Simulation summary

Task: estimate the GFN1-xTB (tight binding) result for ordered Sn₀.₂Si₀.₈C (I4̄m2) ([100]–[001] shear strain: +1.8%).
Answer: mh* (harmonic average over directions) 0.800 m0, energy difference ΔE with respect to the unstrained lattice 1.673 meV per atom and shear stress 2.556 GPa

Q: What does DFT (PBE) give for Li₄AsH (I4₁/a)?
A: The mh* (harmonic average over directions) is 0.950 m0.

Task: estimate the DFT (PBE) result for ScCu₂InO₄ (C2/m) (remark: doubtful).
Answer: mh* (harmonic average over directions) 3.721 m0

Task: estimate the DFT (PBE) result for Cu₂ScGaO₄ (P3̄m1) (remark: doubtful).
Answer: mh* (harmonic average over directions) 2.002 m0

Task: estimate the TPSS result for LuH₃O₃ (P6₃) ((112̄0) plane strained biaxially by +3%) (remark: doubtful: the cell may not be fully relaxed).
Answer: mh* (harmonic average over directions) 1.023 m0, energy difference ΔE with respect to the unstrained lattice -1.793 meV per atom and direction-averaged in-plane stress σip (positive for tension) 5.667 GPa

Q: What does rVV10 give for Sn₂BiNbO₆ (Pmm2) (remark: doubtful)?
A: The mh* (harmonic average over directions) is 1.708 m0.

Task: estimate the optB88-vdW result for a two-dimensional structure of ordered Hf₀.₅Zr₀.₅S₂.
Answer: mh* (harmonic average over directions) 0.256 m0

Q: What does mBJ give for BaSrZr2O6 (Cmcm) (-1.6% biaxial strain in the (001) plane) (remark: doubtful)?
A: The mh* (harmonic average over directions) is 2.342 m0.

Task: estimate the DFT-LDA result for InB₂N₃ (Fmm2) (remark: doubtful).
Answer: mh* (harmonic average over directions) 1.028 m0

Task: estimate the GLLB-SC result for ordered W₀.₂₅Mo₀.₇₅S₁.₅Se₀.₅ (Pm) (uniaxially strained by -0.5% along [010]).
Answer: mh* (harmonic average over directions) 0.800 m0

Q: What does SCAN give for RbZn2BO3H2 (R32) (remark: doubtful)?
A: The mh* (harmonic average over directions) is 3.518 m0.

Q: What does DFT (PBEsol) give for ordered Cs₀.₅Rb₀.₅Cl₀.₅I₀.₅ (P4mm) ((001) plane strained biaxially by -3.6%) (remark: doubtful)?
A: The mh* (harmonic average over directions) is 1.145 m0.

Task: estimate the PBE+D3(BJ) result for ordered Ge₂.₅Si₀.₅N₄ (F4̄3m) (uniaxially strained by +4.5% along [111]) (remark: doubtful).
Answer: mh* (harmonic average over directions) 1.068 m0

Q: What does r2SCAN meta-GGA give for BaZrO₃ (I4/mcm) (uniaxially strained by -1% along [001]) (remark: doubtful)?
A: The mh* (harmonic average over directions) is 1.332 m0.

Q: What does TPSS give for RbOH (Cmcm) ([010]–[001] shear strain: +1.5%) (remark: doubtful: it relaxed to a cell whose proportions differ from the given one's by over 8%)?
A: The mh* (harmonic average over directions) is 2.177 m0, the energy difference ΔE with respect to the unstrained lattice is 0.023 meV per atom and the shear stress is 0.023 GPa.

Q: What does DFT (PBEsol) give for InGa₂PAs₂ (Imm2)?
A: The mh* (harmonic average over directions) is 0.088 m0, the polycrystalline shear modulus in the Voigt-Reuss-Hill approximation is 39.09 GPa, the Young's modulus (Voigt–Reuss–Hill average) is 98.56 GPa, the Poisson's ratio (Voigt–Reuss–Hill average) is 0.261 and the Vickers hardness (empirical model) is 5.903 GPa.